Simulation summary

Task: estimate the r2SCAN result for HfNb<sub>3</sub> (Immm, No. 71).
Answer: product of resistivity and electron mean free path along the least favourable axis 7.44 ×10⁻¹⁶ Ω m²

Task: estimate the r2SCAN result for AlAs<sub>3</sub>O<sub>9</sub> (Cc, No. 9).
Answer: calculated a<sub>V</sub> (lowest direct gap) -1.57 eV and bulk modulus of elasticity 58.7 GPa

Q: What does r2SCAN give for ScHfAg<sub>2</sub>Sn<sub>2</sub> (P3m1, No. 156)?
A: The bare Drude plasma energy is 2.89 eV, the minimum unscreened plasma energy over polarizations is 2.77 eV, the lowest bulk plasmon energy is 13.29 eV, the solar absorptance of an opaque sample is 48 %, the VLT (10 nm film) is 24 % and the width of the hyperbolic region is 0.00 eV.

Q: What does r2SCAN give for In<sub>2</sub>AlP<sub>3</sub> (I-4m2, No. 119)?
A: The m<sub>e</sub>* in the ab plane is 0.14 m0 and the electron m* (∥ c) is 0.24 m0.

Task: estimate the HSE06 result for Y2FeSbO7 (Imma).
Answer: calculated direct gap E<sub>g</sub>^dir 3.60 eV and calculated band gap with SOC 3.40 eV

Task: estimate the r²SCAN+rVV10 shifted to the HSE06 gap result for C<sub>7</sub>H<sub>9</sub>Cl<sub>2</sub>GaN (C2/m, No. 12).
Answer: long-wavelength refractive index 1.73, clamped-ion dielectric permittivity ε(∞) 2.98, n at 589 nm 1.76, static electronic birefringence 0.200, birefringence at a wavelength of 589 nm 0.228 and ν<sub>d</sub> 27

Q: What does r2SCAN give for TiTaMo<sub>4</sub> (Cmmm, No. 65)?
A: The atomic volume is 16.0 Å³ per atom.

Q: What does r2SCAN give for Ba<sub>2</sub>Sr(BO<sub>3</sub>)<sub>2</sub> (R-3m, No. 166)?
A: The shear modulus G is 31.5 GPa, the Young's modulus E is 83.9 GPa, the Poisson coefficient is 0.33, the density is 4.83 g/cm3, the bulk modulus of elasticity is 75.0 GPa and the elastic anisotropy (universal index) is 0.62.